DFT results

LDA gives the (100) surface of MoSi2-type Au2Al in I4/mmm (10.0 Å film) a work function of 4.86 eV.

optB88-vdW predicts that orthorhombic Ag2Nb3Se6Te(010) in Amm2 (10.2-Å-thick slab) has a work function of 4.46 eV.

HSE06 gives cubic PtZnIn(110) in F-43m (6.5-Å-thick slab) a work function of 4.19 eV.

PBEsol predicts that a (110) film of Sr4Mg3Ag (roughly 11 angstroms thick, using the ordered phase's crystallographic axes) has a work function of 2.79 eV.